First-principles data

r²SCAN run on Ni2SbTe2 [P6_3/mmc], r2SCAN structure (remark: without dispersion, so weakly bound layers or chains may lie too far apart) finished: average carrier speed at the Fermi level = 5.01 ×10⁵ m/s
r²SCAN run on Ni2SrP2 [I4/mmm], r2SCAN structure finished: average carrier speed at the Fermi level = 5.30 ×10⁵ m/s